Calculated properties

Q: What does BLYP give for La2Ni2Zn (Immm)?
A: The density of states within about 0.2 eV of the Fermi level is 0.848 states/eV per atom.

Task: estimate the HSE12s result for ZrPdCuSn (F-43m).
Answer: density of states within about 0.2 eV of the Fermi level 0.302 states/eV per atom and mean Fermi velocity 7.632 10⁵ m/s

Q: What does rVV10 give for WSTe (C2/m)?
A: The density of states within about 0.2 eV of the Fermi level is 0.374 states/eV per atom.

Q: What does DFT-PBEsol give for TiWPtAl3 (Amm2) (uniaxial strain ∥ [010]: -1%)?
A: The density of states within about 0.2 eV of the Fermi level is 0.324 states/eV per atom, the energy relative to the unstrained cell is 0.568 meV/atom and the uniaxial stress, positive in tension is -1.376 GPa.

Q: What does optB88-vdW give for TiHfTaSe6 (P3m1)?
A: The density of states within about 0.2 eV of the Fermi level is 0.362 states/eV per atom.

Task: estimate the DFT (LDA) result for Sn2InN (R3m).
Answer: density of states within about 0.2 eV of the Fermi level 0.388 states/eV per atom and mean Fermi velocity 7.915 10⁵ m/s

Task: estimate the hybrid DFT (HSE06) result for Lu2SiS (R-3m) (at the lattice parameters of Sc2SiS).
Answer: density of states within about 0.2 eV of the Fermi level 0.245 states/eV per atom and mean Fermi velocity 5.722 10⁵ m/s

Q: What does HISS give for Ti5W (P4/mmm)?
A: The density of states within about 0.2 eV of the Fermi level is 1.169 states/eV per atom.

Q: What does rVV10 give for ZrMoSe3Te (P3m1) (at 1 GPa)?
A: The density of states within about 0.2 eV of the Fermi level is 0.470 states/eV per atom.

Task: estimate the r²SCAN+SOC result for L12 ZrAl3 (Pm-3m) (at 3 GPa).
Answer: density of states within about 0.2 eV of the Fermi level 0.425 states/eV per atom and mean Fermi velocity 7.508 10⁵ m/s

Q: What does DFT-PBEsol give for Lu2AuZn (Pm)?
A: The density of states within about 0.2 eV of the Fermi level is 0.559 states/eV per atom, the mean Fermi velocity is 3.557 10⁵ m/s, the Drude plasma energy (mean over directions) is 3.402 eV and the resistivity times mean free path, ρλ (mean over directions) is 18.84 10⁻¹⁶ Ω m².

Task: estimate the hybrid DFT (HSE06) result for SrNi2Si (R-3m).
Answer: density of states within about 0.2 eV of the Fermi level 0.518 states/eV per atom, mean Fermi velocity 5.929 10⁵ m/s, shear modulus (Hill average) 36.56 GPa, Young's modulus (Hill average) 95.80 GPa, elastic constant C11 191.8 GPa and elastic constant C12 78.20 GPa

Q: What does DFT (r2SCAN) give for Ge3Te (P4/mmm) (remark: doubtful)?
A: The density of states within about 0.2 eV of the Fermi level is 0.442 states/eV per atom and the mean Fermi velocity is 8.380 10⁵ m/s.

Q: What does r²SCAN+D3(BJ)-ATM give for Sc3Cu2Zn (P4/mmm) (+1% uniaxial strain along [110])?
A: The density of states within about 0.2 eV of the Fermi level is 0.622 states/eV per atom, the energy relative to the unstrained cell is 0.745 meV/atom and the uniaxial stress, positive in tension is 1.243 GPa.

Q: What does TM give for La2Ag2SbP (P-6m2)?
A: The density of states within about 0.2 eV of the Fermi level is 0.873 states/eV per atom.

Q: What does SCAN give for ScNbP2 (R3m)?
A: The density of states within about 0.2 eV of the Fermi level is 0.071 states/eV per atom.

Task: estimate the DFT (r2SCAN) result for Ti4BN3 (Pm-3m).
Answer: density of states within about 0.2 eV of the Fermi level 0.343 states/eV per atom, shear modulus (Hill average) 186.2 GPa, Young's modulus (Hill average) 452.4 GPa, elastic constant C11 528.2 GPa, elastic constant C12 132.6 GPa and elastic constant C44 178.8 GPa

Q: What does DFT (r2SCAN) give for Hf4IrAu (P4/mmm) (uniaxial strain ∥ [001]: +1%)?
A: The density of states within about 0.2 eV of the Fermi level is 0.471 states/eV per atom, the energy relative to the unstrained cell is 0.697 meV/atom and the uniaxial stress, positive in tension is 1.040 GPa.

Q: What does WC give for Y5Te (P4/mmm)?
A: The density of states within about 0.2 eV of the Fermi level is 1.484 states/eV per atom.

Q: What does optB86b-vdW give for TiRu7 (P-6m2)?
A: The density of states within about 0.2 eV of the Fermi level is 1.000 states/eV per atom.

Task: estimate the DFT (r2SCAN) result for Cu2Ge (P-62m).
Answer: density of states within about 0.2 eV of the Fermi level 0.293 states/eV per atom

Task: estimate the DFT-PBEsol result for TaAuCuZn (F-43m) (at the lattice parameters of HfAuCuZn).
Answer: density of states within about 0.2 eV of the Fermi level 0.465 states/eV per atom, mean Fermi velocity 4.537 10⁵ m/s, Drude plasma energy (mean over directions) 4.518 eV and resistivity times mean free path, ρλ (mean over directions) 12.79 10⁻¹⁶ Ω m²

Q: What does WC give for Lu2N (P-3m1) (at the lattice parameters of Y2N)?
A: The density of states within about 0.2 eV of the Fermi level is 0.954 states/eV per atom and the mean Fermi velocity is 2.917 10⁵ m/s.

Task: estimate the DFT (LDA) result for Ir2PdGa (P4/mmm).
Answer: density of states within about 0.2 eV of the Fermi level 0.749 states/eV per atom and mean Fermi velocity 3.656 10⁵ m/s

Task: estimate the DFT (r2SCAN) result for Ta4GaGeC2 (P-6m2).
Answer: density of states within about 0.2 eV of the Fermi level 0.352 states/eV per atom

Task: estimate the WC result for TaCuIrAl (Pmmm).
Answer: density of states within about 0.2 eV of the Fermi level 0.542 states/eV per atom and mean Fermi velocity 5.364 10⁵ m/s

Q: What does MS2 give for SrMg2Si2 (I4/mmm)?
A: The density of states within about 0.2 eV of the Fermi level is 0.202 states/eV per atom.

Task: estimate the hybrid DFT (HSE06) result for GdTeSe2O (P4/nmm) (sheared by +1.2% between the [100] and [001] axes).
Answer: density of states within about 0.2 eV of the Fermi level 0.113 states/eV per atom, spin polarisation near the Fermi level 0.22 %, largest spin moment on one atom 6.943 μB, energy relative to the unstrained cell 0.198 meV/atom and shear stress 0.227 GPa

Q: What does DFT (r2SCAN) give for Y3SeP2 (Immm)?
A: The density of states within about 0.2 eV of the Fermi level is 0.248 states/eV per atom, the shear modulus (Hill average) is 61.44 GPa, the Young's modulus (Hill average) is 149.7 GPa, the Poisson's ratio (Hill average) is 0.218, the longitudinal speed of sound in a polycrystal is 5.923 km/s and the transverse speed of sound in a polycrystal is 3.555 km/s.

Task: estimate the DFT-PBEsol result for Ti2ZrMoN4 (P-6m2).
Answer: density of states within about 0.2 eV of the Fermi level 0.761 states/eV per atom, shear modulus (Hill average) 153.2 GPa, Young's modulus (Hill average) 390.1 GPa, elastic constant C11 465.0 GPa, elastic constant C12 176.4 GPa and elastic constant C13 177.3 GPa

Q: What does DFT-PBEsol give for Cu2ZnGeSeSTe2 (Cm) (on the lattice of Cu2ZnSiSeSTe2)?
A: The density of states within about 0.2 eV of the Fermi level is 0.096 states/eV per atom.

Task: estimate the DFT-PBEsol result for InCu2Sn4 (R-3m).
Answer: density of states within about 0.2 eV of the Fermi level 0.370 states/eV per atom, shear modulus (Hill average) 19.60 GPa, Young's modulus (Hill average) 53.49 GPa, elastic constant C11 94.00 GPa, elastic constant C12 48.97 GPa and elastic constant C13 57.02 GPa